Simulation summary

Within PBEsol on r2SCAN geometries, W substituting for Ni in amorphous Ni₅₅W₄₅ (mean across local environments, one per site) (remark: not checked against measurements; a learned potential made the glass) is found to have a substitution energy (against bulk W and bulk Ni) of 0.71 eV. Within BEEF-vdW on rescaled rev-vdW-DF2 geometries, Rh_Ru in the first atomic plane of stepped Ru(101̄5) (remark: the same calculation in rev-vdW-DF2 missed its lab check on pure metals) is found to have a substitution energy (Rh taken from solid Rh, Ru returned to solid Ru) of -0.46 eV and a segregation energy (from the like site 3.9 Å deep, negative if this site is favored) of -0.46 eV. Within rev-vdW-DF2, the N-terminated (101̄1) surface of epsilon-phase TaN containing one Ti-on-Ta point defect at a depth of 3.7 Å (remark: this method missed its lab check on pure metals) is found to have a substitution energy (Ti taken from solid Ti, Ta returned to solid Ta) of -1.03 eV. rhodium replacing one silicon atom in the topmost atomic plane of the nickel/silicon-terminated (111) surface of NiSi (lattice parameters b < a < c, Rh moves off the lattice site on relaxation) was studied in rev-vdW-DF2 (remark: this method missed its lab check on pure metals; a host atom moved far off its site), where its substitution energy (Rh taken from solid Rh, Si returned to solid Si) equals 0.81 eV and its segregation energy (from the like site 4.9 Å deep, negative if this site is favored) equals -0.89 eV. Within RPBE on rescaled rev-vdW-DF2 geometries, tantalum incorporated substitutionally at one lattice site 5.2 Å into ferromagnetic nickel from its (100) surface (remark: the same calculation in rev-vdW-DF2 missed its lab check on pure metals) is found to have a substitution energy (Ta taken from solid Ta, Ni returned to ferromagnetic solid Ni) of -0.91 eV. Within BEEF-vdW on rescaled rev-vdW-DF2 geometries, W(110) with one W atom 2.2 Å below the surface replaced by Sc (remark: the same calculation in rev-vdW-DF2 missed its lab check on pure metals) is found to have a substitution energy (Sc taken from solid Sc, W returned to solid W) of 0.15 eV and a segregation energy (from the like site 4.4 Å deep, negative if this site is favored) of 0.06 eV. Within RPBE on rescaled rev-vdW-DF2 geometries, B in place of one Ti atom 5.1 Å below the Si/Ti-terminated TiSi(210) surface (axes b < c < a, B relaxes off the site) (remark: the same calculation in rev-vdW-DF2 missed its lab check on pure metals) is found to have a substitution energy (B taken from gaseous BH3 minus 3/2 H2, Ti returned to solid Ti) of 2.91 eV. Within rev-vdW-DF2, Rh substituting for one Si atom 5.1 Å below the Si-terminated (021) surface of TiSi₂ in the C49 structure (lattice parameters a < c < b) (remark: this method missed its lab check on pure metals; the real surface would probably be partly covered by its own adatoms) is found to have a substitution energy (Rh taken from solid Rh, Si returned to solid Si) of 0.06 eV. Within r2SCAN+rVV10 on rescaled rev-vdW-DF2 geometries, Si-terminated hexagonal MoSi₂(101̄1) with one Mo atom 4.6 Å below the surface replaced by Br (Br moves off-site on relaxation) (remark: the same calculation in rev-vdW-DF2 missed its lab check on pure metals; a host atom moved far off its site) is found to have a substitution energy (Br taken from gaseous HBr minus ½ H2, Mo returned to solid Mo) of 6.51 eV. Within BEEF-vdW on rescaled rev-vdW-DF2 geometries, a single Nb-for-Si substitution in the terminating Si plane of IrSi(011) (lattice parameters b < a < c) (remark: the same calculation in rev-vdW-DF2 missed its lab check on pure metals) is found to have a substitution energy (Nb taken from solid Nb, Si returned to solid Si) of 1.33 eV. La substituting for Ti in amorphous Ti₃₈B₂₅N₃₇ (mean across local environments, one per site) was studied in RPBE on r2SCAN geometries (remark: not checked against measurements; a learned potential made the glass), where its substitution energy (against bulk La and bulk Ti) equals 1.97 eV. Within r2SCAN+rVV10 on rescaled rev-vdW-DF2 geometries, Ti(0001) with one Ti atom 4.5 Å below the surface replaced by Zn (remark: the same calculation in rev-vdW-DF2 missed its lab check on pure metals; magnetic, but relaxed without spin) is found to have a substitution energy (Zn taken from solid Zn, Ti returned to solid Ti) of -0.40 eV. Within BEEF-vdW on rescaled rev-vdW-DF2 geometries, Pd substituting for one N atom in the outermost layer of the TiN(100) surface (Pd moves off-site on relaxation) (remark: the same calculation in rev-vdW-DF2 missed its lab check on pure metals) is found to have a substitution energy (Pd taken from solid Pd, N returned to gaseous NH3 minus 3/2 H2) of 1.35 eV and a segregation energy (from the like site 4.3 Å deep, negative if this site is favored) of -4.62 eV. Zr in place of one Ni atom 3.8 Å below the Ni-terminated δ-Ni2Si(100) surface (axes b < a < c) was studied in BEEF-vdW on rescaled rev-vdW-DF2 geometries (remark: the same calculation in rev-vdW-DF2 missed its lab check on pure metals; the clean slab may be magnetic; a whole plane shifted sideways, so it may depend on the slab's size), where its substitution energy (Zr taken from solid Zr, Ni returned to ferromagnetic solid Ni) equals 1.02 eV. Within PBEsol on r2SCAN geometries, Pd substituting for W in amorphous Ni₅₅W₄₅ (mean across local environments, one per site) (remark: not checked against measurements; a learned potential made the glass; only 1 site gave a value) is found to have a substitution energy (against bulk Pd and bulk W) of 0.22 eV. Within r2SCAN+rVV10 on rescaled rev-vdW-DF2 geometries, Rh substituting for one Co atom at a depth of 3.0 Å in Co/Si-terminated CoSi(100) (remark: the same calculation in rev-vdW-DF2 missed its lab check on pure metals; the slab may have a lower magnetic state; the clean slab may be magnetic) is found to have a substitution energy (Rh taken from solid Rh, Co returned to ferromagnetic solid Co) of -0.28 eV. Within PBEsol on r2SCAN geometries, P substituting for Hf in amorphous Hf₄₁Si₁₁N₄₈ (mean across local environments, one per site) (remark: not checked against measurements; a learned potential made the glass) is found to have a substitution energy (against bulk P and bulk Hf) of 2.99 eV. Within RPBE on r2SCAN geometries, La on Zr's site in amorphous Cu50Zr50 (mean over sites) (remark: not checked against measurements; a learned potential made the glass; only 1 site gave a value) is found to have a substitution energy (against bulk La and bulk Zr) of 0.71 eV. Ir in place of one Al atom in the top plane of the Al-terminated Al3Ta(110) surface was studied in rev-vdW-DF2 (remark: this method missed its lab check on pure metals), where its substitution energy (Ir taken from solid Ir, Al returned to solid Al) equals 0.20 eV and its segregation energy (from the like site 5.3 Å deep, negative if this site is favored) equals 0.36 eV. Within r2SCAN+rVV10 on rescaled rev-vdW-DF2 geometries, Zr in place of one Al atom 1.1 Å below the Al-terminated Al3Ti(110) surface (remark: the same calculation in rev-vdW-DF2 missed its lab check on pure metals) is found to have a substitution energy (Zr taken from solid Zr, Al returned to solid Al) of 0.52 eV and a segregation energy (from the like site 4.0 Å deep, negative if this site is favored) of 0.00 eV. Au substituting for Nb in amorphous Ni₆₀Nb₄₀ (mean across local environments, one per site) was studied in PBEsol on r2SCAN geometries (remark: not checked against measurements; a learned potential made the glass; only 2 sites gave a value), where its substitution energy (against bulk Au and bulk Nb) equals 0.07 eV. Sc substituting for one Al atom at a depth of 2.2 Å in Al/Ir-terminated IrAl(110) was studied in RPBE on rescaled rev-vdW-DF2 geometries (remark: the same calculation in rev-vdW-DF2 missed its lab check on pure metals), where its substitution energy (Sc taken from solid Sc, Al returned to solid Al) equals 0.05 eV and its segregation energy (from the like site 4.4 Å deep, negative if this site is favored) equals -0.01 eV. Within RPBE on rescaled rev-vdW-DF2 geometries, Ir_Rh in RhAl(110) (Al/Rh-terminated, site depth 0.2 Å) (remark: the same calculation in rev-vdW-DF2 missed its lab check on pure metals) is found to have a substitution energy (Ir taken from solid Ir, Rh returned to solid Rh) of 0.23 eV. a substitutional Nb atom in the top layer of Cu(111) was studied in r2SCAN+rVV10 on rescaled rev-vdW-DF2 geometries (remark: the same calculation in rev-vdW-DF2 missed its lab check on pure metals), where its substitution energy (Nb taken from solid Nb, Cu returned to solid Cu) equals 1.55 eV and its segregation energy (from the like site 4.1 Å deep, negative if this site is favored) equals 0.17 eV.